Simulation summary

formula & space group & case & method & remark & result \\
\hline
In$_{2}$Ga$_{3}$AsBi$_{4}$ & R3m & at the lattice parameters of In$_{2}$Al$_{3}$AsBi$_{4}$ & HSE06 & - & N(E) within ~0.2 eV of E$_{F}$ 0.080 states/eV per atom \\
CrB-type yttrium monosilicide & - & uniaxially strained by -0.8% along [100] & LDA & - & N(E) within ~0.2 eV of E$_{F}$ 0.545 states/eV per atom; Fermi-surface average of v$_{F}$ 4.220 10⁵ m/s; strain energy E$_{s}$ 0.622 meV/atom; uniaxial stress (tension positive) -1.181 GPa \\
RuCu2Al3 & P4/mmm & - & PBEsol & - & N(E) within ~0.2 eV of E$_{F}$ 0.201 states/eV per atom; arithmetic mean of the Voigt and Reuss shear moduli 85.51 GPa; Hill-averaged Young's modulus 216.9 GPa; C11 245.0 GPa; C12 125.0 GPa; C13 110.5 GPa \\
LiZrSi & P$\bar{6}$m2 & - & OFR2 & - & N(E) within ~0.2 eV of E$_{F}$ 0.635 states/eV per atom; Fermi-surface average of v$_{F}$ 2.646 10⁵ m/s \\
Au$_{2}$Cu$_{2}$Mo & P$\bar{3}$m1 & - & HSE06 & - & N(E) within ~0.2 eV of E$_{F}$ 0.448 states/eV per atom \\
PtPdSi & F$\bar{4}$3m & - & r2SCAN & - & N(E) within ~0.2 eV of E$_{F}$ 0.443 states/eV per atom; Fermi-surface average of v$_{F}$ 6.664 10⁵ m/s \\
Cu$_{3}$AsSe$_{4}$ & P$\bar{4}$3m & at 1.5 GPa & HSE06 & - & N(E) within ~0.2 eV of E$_{F}$ 0.142 states/eV per atom \\
Ti4NiPd & P4/mmm & - & PBEsol+SOC & - & N(E) within ~0.2 eV of E$_{F}$ 0.744 states/eV per atom \\
Nb$_{2}$ZrC$_{2}$ & R$\bar{3}$m & - & r2SCAN+D3(BJ)+SOC & - & N(E) within ~0.2 eV of E$_{F}$ 0.249 states/eV per atom \\
GaTi & P4/mmm & - & HSE06 & doubtful & N(E) within ~0.2 eV of E$_{F}$ 0.515 states/eV per atom \\
AuSr$_{6}$N & C2/m & - & PBEsol & - & N(E) within ~0.2 eV of E$_{F}$ 0.746 states/eV per atom \\
SrYB2O6 & R-3 & - & HSE06 & doubtful: the average over energy may be far from the value at the Fermi level itself, and can even change the other way & N(E) within ~0.2 eV of E$_{F}$ 0.630 states/eV per atom \\
NiRh$_{4}$ & I4/m & - & r2SCAN+rVV10 & - & N(E) within ~0.2 eV of E$_{F}$ 1.434 states/eV per atom \\
Ru$_{2}$LaAsP & I4mm & - & SCAN & - & N(E) within ~0.2 eV of E$_{F}$ 0.486 states/eV per atom \\
CuCd$_{2}$Pt$_{3}$ & P$\bar{3}$m1 & - & OFR2 & - & N(E) within ~0.2 eV of E$_{F}$ 0.540 states/eV per atom \\
RuZr$_{2}$HfN$_{4}$ & P$\bar{6}$m2 & - & HSE06 & - & N(E) within ~0.2 eV of E$_{F}$ 0.313 states/eV per atom \\
AlMo$_{4}$C$_{2}$As & P$\bar{6}$m2 & - & rVV10 & - & N(E) within ~0.2 eV of E$_{F}$ 0.662 states/eV per atom \\
Pb$_{4}$SiGe$_{5}$ & Cm & at the lattice parameters of Sn$_{4}$SiGe$_{5}$ & HSE06 & - & N(E) within ~0.2 eV of E$_{F}$ 0.055 states/eV per atom \\
ZrTi$_{3}$ & P$\bar{6}$m2 & at the lattice parameters of Sc$_{3}$Zr & r2SCAN & - & N(E) within ~0.2 eV of E$_{F}$ 1.329 states/eV per atom; Fermi-surface average of v$_{F}$ 2.217 10⁵ m/s; orientationally averaged unscreened plasma frequency 2.841 eV; unscreened plasma energy in the basal plane 3.096 eV; Drude ħω_p (c-axis component) 2.248 eV; direction-averaged ρλ 17.01 10⁻¹⁶ Ω m² \\
ZrTi2AgN & P4/mmm & - & r2SCAN+D3(BJ)+SOC & - & N(E) within ~0.2 eV of E$_{F}$ 0.786 states/eV per atom \\
γ-TiCu & P4/nmm & +1.5% biaxial strain in the (110) plane & r2SCAN+D3(BJ) & - & N(E) within ~0.2 eV of E$_{F}$ 0.574 states/eV per atom; Fermi-surface average of v$_{F}$ 3.998 10⁵ m/s; strain energy E$_{s}$ 5.437 meV/atom; ⟨σ$_{∥}$⟩ (tension positive) 4.009 GPa \\
TaWMoAs3 & R3 & on the lattice of TaWMoP3 & r2SCAN & - & N(E) within ~0.2 eV of E$_{F}$ 0.474 states/eV per atom; orientationally averaged unscreened plasma frequency 4.814 eV; unscreened plasma energy in the basal plane 4.183 eV; Drude ħω_p (c-axis component) 5.877 eV; direction-averaged ρλ 11.65 10⁻¹⁶ Ω m²; (ρλ)_ab 14.08 10⁻¹⁶ Ω m² \\
NiSc & Pm$\bar{3}$m & - & r2SCAN & - & N(E) within ~0.2 eV of E$_{F}$ 0.619 states/eV per atom; Fermi-surface average of v$_{F}$ 6.518 10⁵ m/s; orientationally averaged unscreened plasma frequency 6.587 eV; direction-averaged ρλ 7.179 10⁻¹⁶ Ω m² \\
IrNb & P2$_{1}$/m & - & PBEsol & - & N(E) within ~0.2 eV of E$_{F}$ 0.694 states/eV per atom; Fermi-surface average of v$_{F}$ 4.678 10⁵ m/s; orientationally averaged unscreened plasma frequency 5.678 eV; direction-averaged ρλ 8.742 10⁻¹⁶ Ω m² \\